First-principles data

Crystal; Symmetry; Method; Volume [A^3/atom]
SnMg₂O₄; Imma; r2SCAN; 11.4
AuAgMg₂Ba; I4mm; r²SCAN+SOC; 25.7